Computed values

formula, space group, functional, frequency of the lowest Γ-point optical mode (negative values denote imaginary frequencies) [cm^-1], direction-averaged optical dielectric constant, polarization-averaged long-wavelength refractive index
SrZrP₂O₈, "C2/m, #12", DFT-r2SCAN, -38.14, 2.900, 1.703